Simulation summary

When CaMgGe (P4/nmm) is calculated with PBEsol (remark: without LO-TO splitting), the top zone-centre optical mode is 282 cm^-1.
We ran PBEsol on Sc2BiS (R-3m) (remark: without LO-TO splitting) and found that its top zone-centre optical mode is 318 cm^-1.
We ran PBEsol on TaNb3Ru4 (P4/mmm) (remark: without LO-TO splitting) and found that its top zone-centre optical mode is 218 cm^-1.
We ran PET-OMAD-S (machine-learned potential) on Ta4W5 (P-3m1) (remark: without LO-TO splitting) and found that its top zone-centre optical mode is 195 cm^-1.
We ran PET-OMAD-S (machine-learned potential) on Ag2GeSTe2 (Cmc2_1) (remark: without LO-TO splitting) and found that its top zone-centre optical mode is 323 cm^-1.
We ran PET-OMAD-S (machine-learned potential) on La2Zn2In (P4/mbm) (remark: without LO-TO splitting) and found that its top zone-centre optical mode is 162 cm^-1.
When SnGe4SSe4 (R3m) is calculated with PBEsol (remark: without LO-TO splitting), the top zone-centre optical mode is 231 cm^-1.
When La2RhSe (R-3m) is calculated with PBEsol (remark: without LO-TO splitting), the top zone-centre optical mode is 154 cm^-1.